* MnFe3N4 (space group Pc): M11-L (remark: doubtful: the average over energy may be far from the value at the Fermi level itself, and can even change the other way) mean density of states in a window of roughly ±0.4 eV centred on E_F 0.482 states/eV per atom
* copper aluminate spinel, pressurized to 9 GPa: PBEsol mean density of states in a window of roughly ±0.4 eV centred on E_F 0.478 states/eV per atom, spin polarization P close to the Fermi level -68.39 %, max. atomic spin moment m_s 0.640 μB
* RuPd3Ir2Si3 (space group Cm): HSE12s+SOC mean density of states in a window of roughly ±0.4 eV centred on E_F 0.464 states/eV per atom
* Co2NiIr2Al5 (space group P1), chemically ordered, Cm: SOGGA11 mean density of states in a window of roughly ±0.4 eV centred on E_F 0.479 states/eV per atom, spin polarization P close to the Fermi level 3.68 %, max. atomic spin moment m_s 0.358 μB
* CuAg3V4O12 (space group Immm), (001) biaxial strain, ε = -1.5%: r2SCAN (remark: doubtful: the average over energy may be far from the value at the Fermi level itself, and can even change the other way) mean density of states in a window of roughly ±0.4 eV centred on E_F 0.320 states/eV per atom
* Cu5AuAg2In6Sn2 (space group Fmm2), (010) biaxial strain, ε = -1.2%: PBEsol (remark: doubtful) mean density of states in a window of roughly ±0.4 eV centred on E_F 0.304 states/eV per atom, E_strained − E_unstrained 2.017 meV atom⁻¹
* HgVS2 (space group Pmc21), spins ferromagnetic: LDA mean density of states in a window of roughly ±0.4 eV centred on E_F 0.611 states/eV per atom, max. atomic spin moment m_s 0.003 μB
* Ru2Co8Ni (space group C2/m): PBEsol mean density of states in a window of roughly ±0.4 eV centred on E_F 1.430 states/eV per atom, spin polarization P close to the Fermi level -22.68 %, max. atomic spin moment m_s 1.501 μB
* Ba3CaRu2O9 (space group P-3m1): SCAN mean density of states in a window of roughly ±0.4 eV centred on E_F 0.606 states/eV per atom
* Hf3NbRh12 (space group Im-3m): PBEsol mean density of states in a window of roughly ±0.4 eV centred on E_F 0.825 states/eV per atom
* HfV2Ta6C6 (space group Immm), -2.4% biaxial strain in the (010) plane: PBEsol (remark: doubtful: the average over energy may be far from the value at the Fermi level itself, and can even change the other way) mean density of states in a window of roughly ±0.4 eV centred on E_F 0.451 states/eV per atom
* Sn2WMoSe8 (space group P3m1), applied [0001]–[1-100] shear of +4.5%: r²SCAN+rVV10 mean density of states in a window of roughly ±0.4 eV centred on E_F 0.231 states/eV per atom
* Cu10Au2In3Bi (space group Pmmm): PBEsol mean density of states in a window of roughly ±0.4 eV centred on E_F 0.298 states/eV per atom
* Pd12AuSn3 (space group P4/mmm): WC mean density of states in a window of roughly ±0.4 eV centred on E_F 0.752 states/eV per atom
* Ru4Rh2NiAl7 (space group C2/m): r2SCAN mean density of states in a window of roughly ±0.4 eV centred on E_F 0.286 states/eV per atom
* Zn2SnGeAs4 (space group Ama2): r2SCAN mean density of states in a window of roughly ±0.4 eV centred on E_F 0.099 states/eV per atom
* ZrCoSi (space group Pnma): HSE06 mean density of states in a window of roughly ±0.4 eV centred on E_F 0.462 states/eV per atom
* Hf3ZrSe3Te5 (space group P3m1), pressurized to 1 GPa: vdW-DF-cx mean density of states in a window of roughly ±0.4 eV centred on E_F 0.250 states/eV per atom
* As2WTe3 (space group P-3m1), lattice parameters set to As2SbTe3 values: MS0 mean density of states in a window of roughly ±0.4 eV centred on E_F 0.649 states/eV per atom
* Ni9AuPb2 (space group P4/mmm): PBEsol mean density of states in a window of roughly ±0.4 eV centred on E_F 1.293 states/eV per atom, spin polarization P close to the Fermi level -24.30 %, max. atomic spin moment m_s 0.411 μB
* Y2Co2O5 (space group P4_2/m): PBEsol+SOC mean density of states in a window of roughly ±0.4 eV centred on E_F 0.510 states/eV per atom, max. atomic spin moment m_s 0.916 μB, highest atom-resolved orbital moment m_L in absolute value 0.090 μB
* IrIn2 (space group Fddd): BEEF-vdW mean density of states in a window of roughly ±0.4 eV centred on E_F 0.528 states/eV per atom
* PuRuB4 (space group Cmmm), +3% uniaxial strain along [010]: HSE06 (remark: not the ground state) mean density of states in a window of roughly ±0.4 eV centred on E_F 0.126 states/eV per atom, spin polarization P close to the Fermi level 22.84 %, max. atomic spin moment m_s 4.442 μB
* Y2Cu4Pb5 (space group I4/mmm): r²SCAN+rVV10 mean density of states in a window of roughly ±0.4 eV centred on E_F 0.447 states/eV per atom
* YSc3Pd8Cu4 (space group Immm), uniaxial [001] strain of +1.5%, laterally clamped: r2SCAN mean density of states in a window of roughly ±0.4 eV centred on E_F 0.306 states/eV per atom, E_strained − E_unstrained 2.068 meV atom⁻¹, σ (uniaxial, tension positive) 3.010 GPa
* scandium dodecaboride (space group Fm-3m): SCAN mean density of states in a window of roughly ±0.4 eV centred on E_F 0.077 states/eV per atom
* BaMn2Ge2 (space group I4/mmm), no spin: rVV10 mean density of states in a window of roughly ±0.4 eV centred on E_F 1.568 states/eV per atom
* FeIr3 (space group Pm-3m), -0.8% uniaxial strain parallel to [001]: LDA mean density of states in a window of roughly ±0.4 eV centred on E_F 1.114 states/eV per atom, max. atomic spin moment m_s 2.115 μB
* SrCa5Pt3Li3 (space group Cm), at 1 GPa: PBEsol (remark: doubtful: the average over energy may be far from the value at the Fermi level itself, and can even change the other way) mean density of states in a window of roughly ±0.4 eV centred on E_F 0.549 states/eV per atom
* TaTi3Se6Te2 (space group P-6m2): rev-vdW-DF2 mean density of states in a window of roughly ±0.4 eV centred on E_F 0.697 states/eV per atom
* Sn2WMoTe8 (space group P3m1): rev-vdW-DF2 mean density of states in a window of roughly ±0.4 eV centred on E_F 0.419 states/eV per atom
* CV2 (space group Pbcn), +2% uniaxial strain parallel to [100]: MS-B86bl mean density of states in a window of roughly ±0.4 eV centred on E_F 0.619 states/eV per atom